[r2SCAN] NaErCdF6 (space group P3): E_f = -3.5 eV/atom
[r2SCAN] intermetallic Y3Ir2PtSn3 (space group #189): E_f = -1.0 eV/atom
[r2SCAN] AcRh6GaGe3 (space group P-6m2): E_f = -0.7 eV/atom
[r2SCAN] sodium magnesium aluminum fluoride NaMgAlF6 (space group #74): E_f = -3.7 eV/atom
[r2SCAN] PaIr3 (space group Pm-3m): E_f = -0.9 eV/atom
[HSE06+D3] CuIn2Se3I (space group #8): E_f = -0.6 eV/atom
[r2SCAN] Mg4B6O13 (space group #217): E_f = -2.8 eV/atom
[r2SCAN] LuCdO(BO3) (space group #62): E_f = -2.7 eV/atom
[PBEsol] ZrRhP (space group Pnma): E_f = -1.4 eV/atom
[r2SCAN] potassium barium vanadium oxide KBaVO4 (space group #62): E_f = -2.9 eV/atom
[r2SCAN] theta-CuGa2 (space group #123): E_f = -0.1 eV/atom
[r2SCAN] magnesium titanium cadmium carbide Mg2Ti3CdC2 (space group #156): E_f = -0.6 eV/atom